{"compound": "regular network O atom close to the interface of amorphous Al₂O₃ on amorphous InGaZnO₄", "system": "5.1 Å into the amorphous Al2O3 from interface 2, total charge +1, reaction: O-H → H on another O, sought towards the channel's middle", "method": "HISS", "remark": "one path at one site in one model; not checked against measurements", "Ea (forward) [eV]": 0.19, "reverse energy barrier [eV]": 1.20, "energy of reaction (final minus initial state) [eV]": -1.02}
{"compound": "amorphous In-Ga oxide (In:Ga = 1:1)", "system": "O atom (bonded to 1 In and 2 Ga; 2.60 Å from the defect) at interstitial H (charge -1; as a hydroxyl; nearest metals Ga at 2.4 Å, In at 2.6 Å, In at 2.7 Å, Ga at 2.8 Å and Ga at 2.9 Å)", "method": "r²SCAN", "remark": "such values missed their lab check; a learned potential made the glass; the structure isn't a minimum in HSE06; metals trap two of the electrons, and in HSE06 such forms are almost never as stable as charge +1; includes a lasting rearrangement of the glass", "¹⁷O quadrupolar coupling constant C_Q [MHz]": 6.18, "electric field gradient asymmetry parameter": 0.37}
{"compound": "Ru₂Mg₃", "space_group": "No. 213", "system": "r2SCAN structure", "method": "r2SCAN + Boltzmann transport with a constant mean free path", "remark": "not checked against measurements", "relative resistivity change in a transverse magnetic field (orbital effect, averaged over three axes, B times mean free path of 100 T nm) [%]": 0.82, "relative resistivity change in a transverse magnetic field (orbital effect, averaged over three axes, B times mean free path of 1000 T nm) [%]": 40, "longitudinal Lorentz-force magnetoresistance Δρ/ρ0 (three-axis mean, B × mean free path = 100 T nm) [%]": 0.52, "longitudinal Lorentz-force magnetoresistance Δρ/ρ0 (three-axis mean, B × mean free path = 1000 T nm) [%]": 13}
{"compound": "alpha-quartz SiO2", "space_group": "P3221", "system": "interstitial F next to interstitial H, charge +1, spin 1/2, about C1 symmetry, nucleus: O with 2 Si at 1.62 Å, 2.86 Å from the atom with the most spin", "method": "HSE06", "remark": "HSE06, which gave the structure, may spread the hole too far", "smallest-magnitude principal value of the ¹⁷O hyperfine tensor [MHz]": -1.31, "principal component of A(¹⁷O) with the second-largest magnitude [MHz]": -1.45, "principal component of A(¹⁷O) with the largest absolute value [MHz]": -9.24, "A_iso^core(¹⁷O) [MHz]": 1.85}